First-principles data

| crystal | space group | theory | formation energy [eV/atom] |
|---|---|---|---|
| bismuth palladium oxide Bi2PdO4 | #130 | DFT-r2SCAN | -1.10 |
| ordered SrSn0.5Ge1.5P3O12 | #2 | r2SCANh | -2.41 |
| sodium thallium fluoride NaTlF4 | #123 | r2SCAN+rVV10 | -2.42 |
| cobalt manganese oxide Co3Mn4O14 | #146 | r2SCAN+U+rVV10 | -1.35 |